First-principles data

| compound | symmetry | system | measured | theory | result |
|---|---|---|---|---|---|
| As2 Ca1 Sr2 | Ibam | - | - | r²SCAN+rVV10 | calculated Eg 1.5 eV |
| Cu1 Ge1 In1 S4 | I-4 | - | - | r²SCAN+rVV10 | enthalpy of formation -0.5 eV/atom |
| hexagonal WC | - | - | - | HSE06 with spin-orbit coupling | HSE06 energy separation between the Fermi level and the nearest Weyl or Dirac point 0.15 eV; ΔkW of the Weyl points nearest EF (HSE06) 0.063 Å⁻¹; smallest HSE06 gap on a spherical surface surrounding the Weyl or Dirac crossing closest to the Fermi energy 0.003 eV; log10 of the conduction electron concentration in cm⁻³ at 300 K (HSE06) 21.0 |
| Ag2 Ge1 Mg1 Se4 | Pc | - | - | r²SCANh | magnetization M 0.0 Bohr magnetons per atom |
| Ti2PtGa | I4/mmm | (100) surface | - | r²SCAN | specific surface energy 1.7 J/m² |
| rock-salt SrO | - | temperature: 300 | thermal conductivity = 5 W/(m K) (cubic, 293 K) | GGA-PBEsol | lattice thermal conductivity κl parallel to c at T = 300 K from Boltzmann transport calculations with the PBEsol functional 11.51 W m⁻¹ K⁻¹ |
| Ho6 Sc1 Se8 | Fm-3m | - | - | phonons alone in r²SCAN, at 300 K | mean free path of conduction electrons at 300 K with the r2SCAN meta-GGA 5.4 nm |
| C5 N4(310) slab | I-4 | - | - | r²SCAN | specific surface energy 2.1 J/m² |